First-principles data

- SiO2/GaN(1-100), Ga atom (bonded to 3 N at 1.87 to 1.89 Å; 0.0 Å from the defect's centre; 1.0 Å into the GaN from the interface) at a Ga dangling bond (backed by three N) (charge +1; 1.0 Å into the GaN from the interface) in a stack: PBEsol ΔSCF on HSE06 geometries (remark: atoms' shifts narrowly missed their lab check; one small model of the interface) Ga 2p XPS peak shift towards higher binding energy from the mean peak position inside defect-free GaN 1.53 eV, initial-state Ga 2p CLS vs. the mean line of the defect-free GaN interior 1.55 eV, screening part of ΔBE(Ga 2p) vs. avg. BE inside defect-free GaN -0.02 eV